Task: estimate the r2SCAN+U result for Ca3 Fe2 Mn6 O24 Sr5 (Pm).
Answer: mean Bader charge (Sr) 1.62 e, mean Bader charge (Ca) 1.63 e, mean Bader charge (Mn) 2.01 e, mean Bader charge (Fe) 1.97 e and mean Bader charge (O) -1.21 e

Task: estimate the DFT (r2SCAN) result for Ag3 Sn1 Sr2 Zn4 (P-4m2).
Answer: mean Bader charge (Sr) 1.41 e, mean Bader charge (Ag) -0.68 e, mean Bader charge (Zn) -0.10 e and mean Bader charge (Sn) -0.38 e